First-principles data

Q: What does r²SCAN on HSE06 geometries give for the Y_La-Y_La complex in A-type La2O3 (charge +1, spin 1/2, about Cs symmetry, nucleus: La with 7 O at 2.33 to 2.93 Å, 2.93 Å from the atom with the most spin) (remark: the isotropic part lacks core polarization)?
A: The isotropic ¹³⁹La hyperfine coupling a is -1.01 MHz and the axial ¹³⁹La hyperfine coupling b (A∥ = a + 2b) is 2.77 MHz.